## Mg$_{7}$P$_{3}$ (magnesium phosphide) (P6$_{3}$mc)
DFT (r2SCAN) results
density of states within about 0.4 eV of the Fermi level: 0.294 states/eV per atom

## intermetallic MnCo$_{5}$Ga$_{6}$ (Cmmm)
optPBE-vdW results
density of states within about 0.4 eV of the Fermi level: 0.616 states/eV per atom
spin polarisation near the Fermi level: -29.04 %
largest spin moment on one atom: 1.492 μB